First-principles data

crystal  space group  method  result
BaSrPdIn  R3m  r2SCAN+rVV10  field gradient Vzz (Ba) -1.00 ×10²¹ V/m²; field gradient's asymmetry (Ba) 0.00; quadrupole coupling size (Ba) 5.72 MHz; highest NQR line (Ba) 2.86 MHz; field gradient Vzz (Sr) 2.03 ×10²¹ V/m²; field gradient's asymmetry (Sr) 0.00
Ca3AgIn3Sn2  P-62m  DFT-r2SCAN  field gradient Vzz (In) -7.33 ×10²¹ V/m²; field gradient's asymmetry (In) 0.04; quadrupole coupling size (In) 137 MHz; highest NQR line (In) 22.8 MHz; field gradient Vzz (Sn) -21.2 ×10²¹ V/m²; field gradient's asymmetry (Sn) 0.00
In2AlSbSe6  C2/c  r2SCAN+rVV10  field gradient Vzz (In) -12.6 ×10²¹ V/m²; field gradient's asymmetry (In) 0.28; quadrupole coupling size (In) 236 MHz; highest NQR line (In) 39.1 MHz; field gradient Vzz (Al) -2.10 ×10²¹ V/m²; field gradient's asymmetry (Al) 0.09
Ba2YPuO6  I4/m  r2SCAN+U  field gradient Vzz (Ba) -9.45 ×10²¹ V/m²; field gradient's asymmetry (Ba) 0.00; quadrupole coupling size (Ba) 54.0 MHz; highest NQR line (Ba) 27.0 MHz; field gradient Vzz (Y) -0.174 ×10²¹ V/m²; field gradient's asymmetry (Y) 0.05
MgNb2Ni9  P4/mmm  DFT-r2SCAN  field gradient Vzz (Mg) 0.01 ×10²¹ V/m²; field gradient Vzz (Nb) 0.99 ×10²¹ V/m²; field gradient's asymmetry (Nb) 0.00; quadrupole coupling size (Nb) 7.70 MHz; highest NQR line (Nb) 1.28 MHz
Ag6Au2Zn  C2/m  DFT-r2SCAN  field gradient Vzz (Zn) 3.82 ×10²¹ V/m²; field gradient's asymmetry (Zn) 0.72; quadrupole coupling size (Zn) 11.3 MHz; highest NQR line (Zn) 3.12 MHz
BiSc6Se3S2  C2/m  DFT-r2SCAN  field gradient Vzz (Bi) -5.82 ×10²¹ V/m²; field gradient's asymmetry (Bi) 0.21; quadrupole coupling size (Bi) 59.3 MHz; highest NQR line (Bi) 9.85 MHz; field gradient Vzz (S) -0.85 ×10²¹ V/m²; field gradient's asymmetry (S) 0.74
YAlGe  P-6m2  DFT-r2SCAN  field gradient Vzz (Y) 1.16 ×10²¹ V/m²; field gradient's asymmetry (Y) 0.00; field gradient Vzz (Al) -0.42 ×10²¹ V/m²; field gradient's asymmetry (Al) 0.00; quadrupole coupling size (Al) 1.50 MHz; highest NQR line (Al) 0.449 MHz
Sr4MnSn3O12  Im-3m  r2SCAN+U  field gradient Vzz (Sr) -2.13 ×10²¹ V/m²; field gradient's asymmetry (Sr) 0.00; quadrupole coupling size (Sr) 15.7 MHz; highest NQR line (Sr) 2.62 MHz; field gradient Vzz (Mn) -0.007 ×10²¹ V/m²; field gradient's asymmetry (Mn) 0.10
Hf6ZnSn2  P-62m  DFT-r2SCAN  field gradient Vzz (Zn) -3.02 ×10²¹ V/m²; field gradient's asymmetry (Zn) 0.00; quadrupole coupling size (Zn) 8.90 MHz; highest NQR line (Zn) 2.67 MHz; field gradient Vzz (Sn) 8.20 ×10²¹ V/m²; field gradient's asymmetry (Sn) 0.00
C6H8N2O4  P21/c  r2SCAN+rVV10  field gradient Vzz (N) -2.51 ×10²¹ V/m²; field gradient's asymmetry (N) 0.25; quadrupole coupling size (N) 1.24 MHz; highest NQR line (N) 1.01 MHz
CaAg3Zn2  Cmcm  DFT-r2SCAN  field gradient Vzz (Ca) 1.52 ×10²¹ V/m²; field gradient's asymmetry (Ca) 0.78; quadrupole coupling size (Ca) 1.50 MHz; highest NQR line (Ca) 0.301 MHz; field gradient Vzz (Zn) -1.69 ×10²¹ V/m²; field gradient's asymmetry (Zn) 0.93